Compound & Symmetry & Method & Calculated band gap [eV] \\
\hline
Fe₂SbS₃ & Pm, monoclinic & HSE06 hybrid DFT & 0.00 \\
Hf₂IrAl₃ & P6₃/mmc, hexagonal & r2SCAN meta-GGA & 0.00 \\